We ran TM on Cd5SSeTe3 (R3m) (R3m configuration, 7% heteroatomic pairs) (remark: doubtful: it includes the strain energy of another functional's geometry) and found that its ΔE relative to the R3m ordered structure (14% unlike pairs) is -0.038 meV atom⁻¹.